DFT results

When CeIr$_{3}$Si$_{2}$ [Imma] is calculated with DFT-r2SCAN, the number of 3p electrons per silicon atom in filled states is 2.7 and the E$_{F}$-referenced center of mass of the occupied Si 3p partial DOS is -4.90 eV.

When Ba$_{6}$Fe$_{8}$S$_{15}$ [I4/m] is calculated with DFT-r2SCAN, the number of 5p electrons per barium atom in filled states is 6.0, the Ba 5p-band center vs. VBM (occupied states) is -13.33 eV, the number of 3d electrons per iron atom in filled states is 6.3, the Fe 3d-band center vs. VBM (occupied states) is -3.80 eV, the number of 3p electrons per sulfur atom in filled states is 5.1 and the S 3p-band center vs. VBM (occupied states) is -3.34 eV.

We ran r²SCAN+U+rVV10 on CoCl2·4H2O [P21/c] and found that its number of 3d electrons per cobalt atom in filled states is 7.2, its Co 3d-band center vs. VBM (occupied states) is -2.19 eV, its number of 2p electrons per oxygen atom in filled states is 5.0, its O 2p-band center vs. VBM (occupied states) is -4.75 eV, its number of 1s electrons per hydrogen atom in filled states is 0.4 and its H 1s-band center vs. VBM (occupied states) is -7.45 eV.

When Ag$_{3}$NiSb$_{3}$S$_{8}$ [R$\bar{3}$m] is calculated with DFT-r2SCAN, the number of 4d electrons per silver atom in filled states is 9.8, the E$_{F}$-referenced center of mass of the occupied Ag 4d partial DOS is -3.98 eV, the number of 3d electrons per nickel atom in filled states is 8.4, the E$_{F}$-referenced center of mass of the occupied Ni 3d partial DOS is -2.57 eV, the number of 5s electrons per antimony atom in filled states is 1.8 and the E$_{F}$-referenced center of mass of the occupied Sb 5s partial DOS is -8.98 eV.

We ran r²SCAN+U on RbInTiF$_{6}$ [Cm] and found that its number of 3d electrons per titanium atom in filled states is 1.7, its Ti 3d-band center vs. VBM (occupied states) is -5.09 eV, its number of 2p electrons per fluorine atom in filled states is 5.6 and its F 2p-band center vs. VBM (occupied states) is -3.96 eV.

We ran r²SCAN+U+rVV10 on KUVCl$_{6}$ [P$\bar{3}$1c] and found that its number of 3p electrons per potassium atom in filled states is 5.9, its K 3p-band center vs. VBM (occupied states) is -14.53 eV, its number of 6d electrons per uranium atom in filled states is 1.3, its U 6d-band center vs. VBM (occupied states) is -5.38 eV, its number of 5f electrons per uranium atom in filled states is 3.3 and its U 5f-band center vs. VBM (occupied states) is -0.09 eV.

When NaMg$_{2}$RuH$_{7}$ [P6$_{3}$/mmc] is calculated with DFT-r2SCAN, the number of 4d electrons per ruthenium atom in filled states is 7.8, the Ru 4d-band center vs. VBM (occupied states) is -1.21 eV, the number of 1s electrons per hydrogen atom in filled states is 1.4 and the H 1s-band center vs. VBM (occupied states) is -2.86 eV.

We ran DFT-r2SCAN on Hf$_{5}$Ga$_{2}$Sb [I4/mcm] and found that its number of 5s electrons per antimony atom in filled states is 1.4, its E$_{F}$-referenced center of mass of the occupied Sb 5s partial DOS is -10.58 eV, its number of 5p electrons per antimony atom in filled states is 3.5 and its E$_{F}$-referenced center of mass of the occupied Sb 5p partial DOS is -3.94 eV.

When LiLa$_{2}$CrO$_{6}$ [P$\bar{1}$] is calculated with r²SCAN+U, the number of 5d electrons per lanthanum atom in filled states is 1.1, the La 5d-band center vs. VBM (occupied states) is -3.19 eV, the number of 4f electrons per lanthanum atom in filled states is 0.2, the La 4f-band center vs. VBM (occupied states) is -2.25 eV, the number of 3d electrons per chromium atom in filled states is 3.9 and the Cr 3d-band center vs. VBM (occupied states) is -4.84 eV.

When TaW$_{2}$MnB$_{4}$ [Pmm2] is calculated with DFT-r2SCAN, the number of 5d electrons per tantalum atom in filled states is 4.0, the E$_{F}$-referenced center of mass of the occupied Ta 5d partial DOS is -4.01 eV, the number of 5d electrons per tungsten atom in filled states is 4.9, the E$_{F}$-referenced center of mass of the occupied W 5d partial DOS is -4.00 eV, the number of 3d electrons per manganese atom in filled states is 5.7 and the E$_{F}$-referenced center of mass of the occupied Mn 3d partial DOS is -2.96 eV.

When NaSbCl2F4 [P42/m] is calculated with DFT-r2SCAN, the number of 2p electrons per fluorine atom in filled states is 5.6 and the F 2p-band center vs. VBM (occupied states) is -2.83 eV.

We ran r²SCAN+rVV10 on PbSb$_{2}$Te$_{4}$ [R$\bar{3}$m] and found that its number of 6s electrons per lead atom in filled states is 1.9, its Pb 6s-band center vs. VBM (occupied states) is -8.02 eV, its number of 6p electrons per lead atom in filled states is 1.9, its number of 5s electrons per antimony atom in filled states is 1.9, its Sb 5s-band center vs. VBM (occupied states) is -9.06 eV and its number of 5p electrons per antimony atom in filled states is 2.7.

When Tl$_{3}$Cu$_{2}$PdF$_{9}$ [C2] is calculated with r²SCAN+U, the number of 4d electrons per palladium atom in filled states is 8.3, the Pd 4d-band center vs. VBM (occupied states) is -1.83 eV, the number of 2p electrons per fluorine atom in filled states is 5.7 and the F 2p-band center vs. VBM (occupied states) is -3.57 eV.

When SrCrN$_{2}$ [P2$_{1}$/c] is calculated with DFT-r2SCAN, the number of 3d electrons per chromium atom in filled states is 4.4, the Cr 3d-band center vs. VBM (occupied states) is -3.59 eV, the number of 2p electrons per nitrogen atom in filled states is 4.3 and the N 2p-band center vs. VBM (occupied states) is -4.19 eV.

When tetragonal ZrOS [P4/nmm] is calculated with DFT-r2SCAN, the number of 4d electrons per zirconium atom in filled states is 2.0, the Zr 4d-band center vs. VBM (occupied states) is -3.97 eV, the number of 2p electrons per oxygen atom in filled states is 4.9, the O 2p-band center vs. VBM (occupied states) is -4.49 eV, the number of 3p electrons per sulfur atom in filled states is 4.6 and the S 3p-band center vs. VBM (occupied states) is -2.72 eV.

When C$_{8}$H$_{18}$N$_{10}$S$_{2}$ [P$\bar{1}$] is calculated with r²SCAN+rVV10, the number of 3p electrons per sulfur atom in filled states is 3.0 and the S 3p-band center vs. VBM (occupied states) is -4.60 eV.

We ran r²SCAN+rVV10 on C₁₃H₁₁CdNO₇ [P1̄, no. 2] and found that its number of 2p electrons per carbon atom in filled states is 2.6, its C 2p-band center vs. VBM (occupied states) is -5.19 eV, its number of 2p electrons per oxygen atom in filled states is 4.9 and its O 2p-band center vs. VBM (occupied states) is -3.63 eV.

When SrPtIn$_{3}$ [Pnma] is calculated with DFT-r2SCAN, the number of 5d electrons per platinum atom in filled states is 9.1, the E$_{F}$-referenced center of mass of the occupied Pt 5d partial DOS is -3.44 eV, the number of 5s electrons per indium atom in filled states is 1.2, the E$_{F}$-referenced center of mass of the occupied In 5s partial DOS is -5.55 eV, the number of 5p electrons per indium atom in filled states is 2.2 and the E$_{F}$-referenced center of mass of the occupied In 5p partial DOS is -2.89 eV.

When Sc$_{2}$GeO$_{5}$ [C2/c] is calculated with DFT-r2SCAN, the number of 2p electrons per oxygen atom in filled states is 5.0 and the O 2p-band center vs. VBM (occupied states) is -1.85 eV.

When YbPt$_{4}$Hg [F$\bar{4}$3m] is calculated with DFT-r2SCAN, the number of 5d electrons per mercury atom in filled states is 9.9 and the E$_{F}$-referenced center of mass of the occupied Hg 5d partial DOS is -7.35 eV.

When h-BN is calculated with r²SCAN+rVV10, the number of 2p electrons per boron atom in filled states is 1.3, the B 2p-band center vs. VBM (occupied states) is -4.29 eV, the number of 2p electrons per nitrogen atom in filled states is 4.2 and the N 2p-band center vs. VBM (occupied states) is -4.23 eV.

When Ho$_{2}$Nb$_{3}$Ge$_{4}$ [Pnma] is calculated with DFT-r2SCAN, the number of 5d electrons per holmium atom in filled states is 2.3, the E$_{F}$-referenced center of mass of the occupied Ho 5d partial DOS is -2.47 eV, the number of 4d electrons per niobium atom in filled states is 4.3, the E$_{F}$-referenced center of mass of the occupied Nb 4d partial DOS is -2.03 eV, the number of 4s electrons per germanium atom in filled states is 1.3 and the E$_{F}$-referenced center of mass of the occupied Ge 4s partial DOS is -9.00 eV.

When Ba$_{2}$CaCuSb$_{2}$F$_{14}$ [C2/c] is calculated with r²SCAN+U, the number of 5p electrons per barium atom in filled states is 6.0, the Ba 5p-band center vs. VBM (occupied states) is -10.64 eV, the number of 3d electrons per copper atom in filled states is 9.1, the Cu 3d-band center vs. VBM (occupied states) is -3.40 eV, the number of 5s electrons per antimony atom in filled states is 1.7 and the Sb 5s-band center vs. VBM (occupied states) is -5.25 eV.

We ran r²SCAN+rVV10 on PtRh2Te6 [P-31m] and found that its number of 5p electrons per tellurium atom in filled states is 4.1 and its E$_{F}$-referenced center of mass of the occupied Te 5p partial DOS is -3.31 eV.

When C10H10N4O6 [Fdd2] is calculated with r²SCAN+rVV10, the number of 2p electrons per carbon atom in filled states is 2.7, the C 2p-band center vs. VBM (occupied states) is -5.23 eV, the number of 1s electrons per hydrogen atom in filled states is 0.6, the H 1s-band center vs. VBM (occupied states) is -6.49 eV, the number of 2p electrons per oxygen atom in filled states is 4.5 and the O 2p-band center vs. VBM (occupied states) is -2.84 eV.

We ran r²SCAN+U on CaMg$_{14}$FeO$_{16}$ [Pmmm] and found that its number of 3d electrons per iron atom in filled states is 6.2, its Fe 3d-band center vs. VBM (occupied states) is -3.30 eV, its number of 2p electrons per oxygen atom in filled states is 5.5 and its O 2p-band center vs. VBM (occupied states) is -4.06 eV.

We ran r²SCAN+U on Nb$_{2}$MoO$_{6}$ [C2/m] and found that its number of 4d electrons per niobium atom in filled states is 2.7, its Nb 4d-band center vs. VBM (occupied states) is -6.06 eV, its number of 4d electrons per molybdenum atom in filled states is 4.0, its Mo 4d-band center vs. VBM (occupied states) is -4.11 eV, its number of 2p electrons per oxygen atom in filled states is 4.9 and its O 2p-band center vs. VBM (occupied states) is -5.73 eV.

When Sc$_{5}$TiRu$_{6}$ [Cmmm] is calculated with DFT-r2SCAN, the number of 3d electrons per scandium atom in filled states is 1.8, the E$_{F}$-referenced center of mass of the occupied Sc 3d partial DOS is -1.86 eV, the number of 3d electrons per titanium atom in filled states is 2.7, the E$_{F}$-referenced center of mass of the occupied Ti 3d partial DOS is -1.97 eV, the number of 4d electrons per ruthenium atom in filled states is 7.5 and the E$_{F}$-referenced center of mass of the occupied Ru 4d partial DOS is -1.79 eV.

We ran DFT-r2SCAN on ScNbNi$_{2}$Sn$_{2}$ [Pmn2$_{1}$] and found that its number of 3d electrons per scandium atom in filled states is 1.9, its Sc 3d-band center vs. VBM (occupied states) is -1.77 eV, its number of 4d electrons per niobium atom in filled states is 4.3, its Nb 4d-band center vs. VBM (occupied states) is -2.26 eV, its number of 3d electrons per nickel atom in filled states is 8.8 and its Ni 3d-band center vs. VBM (occupied states) is -2.21 eV.

We ran r²SCAN+rVV10 on Ca$_{3}$GaSb$_{3}$ [Cmce] and found that its number of 4s electrons per gallium atom in filled states is 1.2, its Ga 4s-band center vs. VBM (occupied states) is -7.56 eV, its number of 4p electrons per gallium atom in filled states is 2.3, its number of 5s electrons per antimony atom in filled states is 1.7, its Sb 5s-band center vs. VBM (occupied states) is -8.88 eV and its number of 5p electrons per antimony atom in filled states is 4.4.

When Cs$_{2}$CoS$_{2}$ [Ibam] is calculated with r²SCAN+rVV10, the number of 5p electrons per cesium atom in filled states is 6.0, the Cs 5p-band center vs. VBM (occupied states) is -9.10 eV, the number of 3d electrons per cobalt atom in filled states is 7.4, the Co 3d-band center vs. VBM (occupied states) is -2.23 eV, the number of 3p electrons per sulfur atom in filled states is 5.2 and the S 3p-band center vs. VBM (occupied states) is -2.40 eV.

When NaNb$_{6}$O$_{15}$F [Amm2] is calculated with DFT-r2SCAN, the number of 4d electrons per niobium atom in filled states is 2.4, the Nb 4d-band center vs. VBM (occupied states) is -3.96 eV, the number of 2p electrons per oxygen atom in filled states is 4.8, the O 2p-band center vs. VBM (occupied states) is -2.52 eV, the number of 2p electrons per fluorine atom in filled states is 5.5 and the F 2p-band center vs. VBM (occupied states) is -6.58 eV.